At the MACE-MPA-0 (machine-learned potential) level, tetragonal In₃PtSc₄ in P4/mmm, tetragonal shows a compression modulus of 67 GPa.

According to PET-OMat-S (machine-learned potential), Tl5Br4I in C2/m has a compression modulus of 16 GPa.

At the r2SCAN level, orthorhombic VMnHf₆N₂ in Amm2, orthorhombic shows a compression modulus of 147 GPa.

According to PBEsol, hexagonal Al₃PdSr₃Ge₂ in P-62m, hexagonal has a compression modulus of 60 GPa.

At the PBEsol level, tetragonal IrCo₅Cr₂ in I4/mmm, tetragonal (remark: doubtful) shows a compression modulus of 228 GPa.

At the PET-OMat-S (machine-learned potential) level, ZrTi5Fe4Cu2 in I4/mmm shows a compression modulus of 143 GPa.

According to PBEsol, Zr4Si5Ge3 in Cm has a compression modulus of 129 GPa.

At the Stillinger-Weber (force field) level, Cd2Hg2Zn4SeS7 in Pm shows a compression modulus of 77 GPa.

At the PBEsol level, hexagonal SnTiZr in P-62m, hexagonal shows a compression modulus of 121 GPa.

According to PBEsol, Zr4Ta2Si5 in C2/m has a compression modulus of 107 GPa.

According to r2SCAN, cubic Ir₃Cr in Pm-3m, cubic has a compression modulus of 313 GPa.

According to PET-OMat-S (machine-learned potential), orthorhombic CoZr₄ in Ibam, orthorhombic has a compression modulus of 93 GPa.